DFT results

According to r2SCAN molecular dynamics, the recoil ejection of CuCl from the surface of initially bare Cu(110), then modified (added Cl: 1.4 per nm²) (kick along the outward normal to the group CuCl as a whole with ligands that it shared with its neighbours, which has 7 Cu-Cu and 1 Cl-Cu bonds to the surface and whose Cu lies 1.83 Å below the highest atom, 0.72 nm² cell at 0 K) (remark: not checked against measurements) has an outward kinetic energy left to the CuCl once it has escaped (estimated after a recoil of 4.452 eV) of 0.01 eV and an outward kinetic energy left to the CuCl once it has escaped (estimated after a recoil of 6.4 eV) of 2.06 eV.